Simulation summary

Task: estimate the HSE06+SOC result for hole-type charge carriers in ordered Ge0.75Si0.25O2 (No. 154) (remark: The holes are so heavy that they may hop rather than move in bands, which the calculation assumes).
Answer: Seebeck coefficient at 900 K (doping 1e+18 per cm³) 897 μV/K, Seebeck coefficient at 900 K (doping 1e+19 per cm³) 698 μV/K, Seebeck coefficient at 900 K (doping 1e+20 per cm³) 500 μV/K and Seebeck coefficient at 900 K (doping 1e+21 per cm³) 302 μV/K

Q: What does r2SCAN+rVV10 give for ordered In0.25Al0.75Sb (No. 215)?
A: The mean linear thermal expansion (100 K) is 1.5 ppm/K, the mean linear thermal expansion (200 K) is 3.9 ppm/K, the mean linear thermal expansion (300 K) is 4.7 ppm/K, the mean linear thermal expansion (400 K) is 5.1 ppm/K, the mean linear thermal expansion (500 K) is 5.2 ppm/K and the mean linear thermal expansion (700 K) is 5.4 ppm/K.

Task: estimate the r2SCAN+SOC result for electrons in the conduction band of TiGe2O6 (No. 15).
Answer: Seebeck coefficient at 300 K (doping 1e+18 per cm³) -659 μV/K, Seebeck coefficient at 300 K (doping 1e+19 per cm³) -461 μV/K, Seebeck coefficient at 300 K (doping 1e+20 per cm³) -268 μV/K and Seebeck coefficient at 300 K (doping 1e+21 per cm³) -114 μV/K

Q: What does PBEsol+SOC give for BaPtAs2 (No. 63)?
A: The resistivity rise at 300 K is 0.35 % per K, the resistivity at 77 K is 8.2 μΩ cm, the resistivity of 8nm wire along best of three axes at 300 K is 41 μΩ cm, the current weighted mean free path at 300 K is 5.6 nm, the Drude lifetime at 300 K is 8.5 fs and the electronic thermal conductivity by Wiedemann Franz at 300 K is 17 W/(m K).

Q: What does r2SCAN+SOC give for orthorhombic Bi2Se3 (remark: The undoped crystal's own electrons and holes change the coefficient by 10 μV/K or more up to 10¹⁸ per cm³ at 600 K and up to 10¹⁹ at 900 K, and the second set's often at heavier doping and lower temperature too. Those values, of which some even have their sign reversed, hang on the gap, and on giving electrons and holes the same relaxation time. r2SCAN usually makes a gap too narrow. HSE06 gives these bands a gap of 0.99 eV)?
A: The undoped conductivity over relaxation time (a, 600 K) is 0.0028 ×10¹⁸ per Ω m s, the undoped conductivity over relaxation time (a, 900 K) is 0.054 ×10¹⁸ per Ω m s, the undoped conductivity over relaxation time (b, 600 K) is 0.0059 ×10¹⁸ per Ω m s, the undoped conductivity over relaxation time (b, 900 K) is 0.13 ×10¹⁸ per Ω m s, the undoped conductivity over relaxation time (c, 600 K) is 0.0060 ×10¹⁸ per Ω m s and the undoped conductivity over relaxation time (c, 900 K) is 0.11 ×10¹⁸ per Ω m s.

Task: estimate the r2SCAN meta-GGA result for BaNb2O3(PO4)2 (No. 167) (evaluated at temperature T = 300 K).
Answer: lattice thermal conductivity 1.5 W/(m K), isotopically pure lattice thermal conductivity 1.5 W/(m K), lattice thermal conductivity in 100 nm grains 1.4 W/(m K), lattice thermal diffusivity 0.74 mm²/s, isochoric heat capacity 2.08 MJ/(m³ K) and heat capacity weighted anharmonic linewidth percent of frequency 3.8

Q: What does r2SCAN meta-GGA give for Mg6SnO8 (No. 225)?
A: The static dielectric constant is 9.7.

Q: What does r2SCAN+rVV10 give for ZnMnGa4Se8 (C2)?
A: The isochoric specific heat at 298 K is 0.319 J/(g K).

Task: estimate the r2SCAN+SOC result for hole-type charge carriers in rhombohedral CsPbF3.
Answer: highest power factor over relaxation time (with a coefficient of at least 100 microvolt per K, 600 K) 9.4 ×10¹⁰ W/(m K² s) and highest power factor over relaxation time (with a coefficient of at least 100 microvolt per K, 900 K) 20 ×10¹⁰ W/(m K² s)

Task: estimate the r2SCAN+SOC result for hole-type charge carriers in Ca3Ge2As4 (No. 14) (remark: The undoped crystal's own electrons and holes change the coefficient by 10 μV/K or more up to 10¹⁸ per cm³ at 900 K, and the second set's often at heavier doping and lower temperature too. Those values hang on the gap, and on giving electrons and holes the same relaxation time. r2SCAN usually makes a gap too narrow. In the DFT code and without spin-orbit coupling, HSE06 gives these bands a gap of 1.22 eV).
Answer: Seebeck coefficient at 600 K (doping 1e+18 per cm³) 517 μV/K, Seebeck coefficient at 600 K (doping 1e+19 per cm³) 321 μV/K, Seebeck coefficient at 600 K (doping 1e+20 per cm³) 144 μV/K and Seebeck coefficient at 600 K (doping 1e+21 per cm³) 67 μV/K

Q: What does r2SCAN+rVV10 give for tetragonal TlInTe2 (No. 140)?
A: The mean on site force constant (Tl) is 19 N/m, the mean on site force constant (In) is 107 N/m and the mean on site force constant (Te) is 78 N/m.

Task: estimate the r2SCAN meta-GGA result for LaZnSn (No. 194).
Answer: mean phonon frequency (La) 103 cm-1, mean phonon frequency (Zn) 131 cm-1 and mean phonon frequency (Sn) 115 cm-1